According to r2SCAN meta-GGA, SrMgPtO4 [Pnma] has a shear modulus of 62 GPa and a Young's modulus of 157 GPa.
According to r2SCAN+rVV10, the Ga2OCl4(11-1) surface [P-1] (remark: perhaps lowered by a distortion) has a surface energy of 0.19 J/m2.
At the r2SCAN+U level, Ba8Fe7GaSi4O28 [P1] shows a formation energy of -2.68 eV/atom.
At the r2SCAN+rVV10 level, NaSrHgBi [P4/nmm] shows a computed band gap of 0.73 eV.
At the r2SCAN meta-GGA level, Sc8C3P4 [R-3m] shows a volume of 16.9 Å³/atom.
According to r2SCAN meta-GGA, SmN [P63mc] has a bulk modulus of 124 GPa.
According to r2SCAN meta-GGA, fergusonite LaNbO4 [C2/c] has a formation energy of -3.42 eV/atom.
According to r2SCAN+rVV10, harmonic, CdGa2SnP4 [I-4] has a lowest optical phonon at Γ (negative if imaginary) by r2SCAN of 75 cm⁻¹, a highest phonon at Γ without the LO shift by r2SCAN of 379 cm⁻¹, a lowest phonon among the waves that double the cell (negative if imaginary) by r2SCAN of 58 cm⁻¹, a most imaginary phonon (negative, or 0 if there is none) by r2SCAN of 0 cm⁻¹, a top of the phonon spectrum by r2SCAN of 392 cm⁻¹ and a mean phonon frequency by r2SCAN of 226 cm⁻¹.